{"compound": "ScAl", "space_group": "Pm3̄m", "system": "antimony diffusion via vacancies, substitutional on the Sc site, paired with V_Sc", "method": "PBEsol on r2SCAN geometries", "remark": "the same calculation in r2SCAN missed its lab check; the whole cell distorts, so it may depend on the cell's size; may not be converged with the cell's size; an upper bound", "diffusion activation energy at constant vacancy concentration [eV]": 0.64}
{"compound": "zinc-blende Si₀.₅Ge₀.₅", "system": "Fe_Si defect, an ordered alloy, charge 0, spin 2, about C3v symmetry, nucleus: Ge with 3 Si at 2.38 to 2.41 Å and 1 Fe at 2.43 Å, 2.43 Å from the atom with the most spin, mean of 3 alike", "method": "DD-PBE0 on HSE06 geometries", "remark": "the isotropic part lacks core polarization", "isotropic component of the germanium-73 hyperfine tensor [MHz]": -5.24, "⁷³Ge anisotropic hf coupling A_aniso (A∥ = A_iso + 2A_aniso) [MHz]": -1.10}
{"compound": "wurtzite AlN", "space_group": "P6₃mc", "system": "Ti_Al-S_N associate, charge +1, spin 1/2, about Cs symmetry, nucleus: Al with 3 N at 1.85 to 1.86 Å and 1 S at 2.21 Å, 3.79 Å from the atom with the most spin, mean of 2 alike", "method": "HSE", "remark": "the isotropic part lacks core polarization", "smallest-magnitude principal component of A(²⁷Al) [MHz]": 7.36, "intermediate-magnitude principal value of the ²⁷Al hyperfine tensor [MHz]": 7.76, "largest-magnitude principal value of the ²⁷Al hyperfine tensor [MHz]": 11.3}
{"compound": "amorphous In-Ga-O with In:Ga = 3:1", "system": "O atom (bonded to 3 In and 1 Ga; 2.67 Å from the defect) at an O vacancy with one H 3.6 Å away (charge -1; as H on metal; the missing O was bonded to 3 In and 1 Ga; the metals nearest to the vacant site are Ga at 1.3 Å, In at 1.7 Å, In at 2.6 Å, In at 2.6 Å and In at 3.7 Å)", "method": "r²SCAN", "remark": "such values missed their lab check; a learned potential made the glass; metals trap two of the electrons, and in HSE06 such forms are almost never as stable as charge +1", "¹⁷O quadrupole coupling constant (C_Q) [MHz]": 3.28, "electric field gradient asymmetry parameter": 0.34}
{"compound": "gaseous MoOCl(OMe)", "system": "name: chloro(methoxo)oxomolybdenum", "method": "binary-encounter-Bethe (BEB) theory on G0W0 levels//ωB97X-D3(BJ)", "remark": "not checked against measurements", "electron-impact ionization rate constant (Maxwellian EEDF, T_e = 2 eV) [m³/s]": 3.5e-16, "electron-impact ionization rate constant (Maxwellian EEDF, T_e = 3 eV) [m³/s]": 2.9e-15, "electron-impact ionization rate constant (Maxwellian EEDF, T_e = 5 eV) [m³/s]": 1.9e-14, "electron-impact ionization rate constant (Maxwellian EEDF, T_e = 10 eV) [m³/s]": 9.9e-14}
{"compound": "CH₃N(CH₃)CH₂C(CH₃)O adsorbed on an Al/Ni-terminated NiAl(110) slab already carrying 2.4 dmap per nm²", "system": "1.64 nm² cell, dmap: 1-dimethylamino-2-propoxide", "method": "RPBE//rev-vdW-DF2", "remark": "the same calculation in rev-vdW-DF2 missed its lab check on clean surfaces; the layer has a lower arrangement that the search missed", "adsorbate binding energy (negative = attractive) [eV]": 0.04}
{"compound": "Al(N(CH3)2)I2 adsorbed on Al/Cu-terminated η2-CuAl(001) (axes b < c < a)", "method": "rev-vdW-DF2", "shortest Al–Cu bond length between adsorbate and surface [Å]": 2.36, "shortest Al(adsorbate)–Al(surface) bond length [Å]": 2.83, "shortest N–Al bond length between adsorbate and surface [Å]": 2.01, "shortest I–Al bond length between adsorbate and surface [Å]": 2.83, "internal Al-N bond length of the adsorbate [Å]": 1.99, "internal C-N bond length of the adsorbate [Å]": 1.48}
{"compound": "amorphous Ga-Zn-O with Ga:Zn = 2:1", "system": "O atom (neighbours Ga at 1.89 Å (which has 4 O), Ga at 1.95 Å (5 O), Ga at 1.98 Å (5 O); 3.2 Å from the defect) at an O vacancy holding one H (charge 0; as H on metal; the missing O was bonded to 2 Ga and 1 Zn; nearest metals Zn at 1.7 Å, Ga at 1.8 Å, Ga at 2.2 Å, Zn at 3.8 Å and Zn at 3.8 Å)", "method": "LAK on r2SCAN geometries", "remark": "not checked against measurements; a learned potential made the glass; the structure isn't a minimum in HSE06; it may ionize in a larger cell; this form is never the stable one in HSE06", "¹⁷O isotropic hyperfine coupling constant [MHz]": -77.0, "oxygen-17 principal hyperfine parameter A of smallest magnitude [MHz]": -66.2, "principal ¹⁷O HFCC (middle in magnitude) [MHz]": -66.4, "¹⁷O hyperfine principal value (largest in magnitude) [MHz]": -98.4}